DFT results

Formula, Symmetry, Case, Theory, Remark, "Effective phonon energy ħΩ in charge state +1, along the +1/0 configuration coordinate [meV]", "Lattice relaxation energy in charge state 0, starting from the relaxed structure of charge state +1 [eV]", Mean number of phonons emitted (Huang–Rhys factor) on relaxing in charge state 0 from the charge +1 geometry, "Effective phonon energy ħΩ in charge state 0, along the +1/0 configuration coordinate [meV]", PL band width W(0 K) for electron capture by the +1 state [eV]
alpha-quartz GeO2, P3121, "N on O's site, net spin 2 μB at charge +1 and 1 μB at charge 0", r2SCAN, the same atoms are lower as another defect; such values missed their lab check, 22, 1.56, 52, 26, 0.58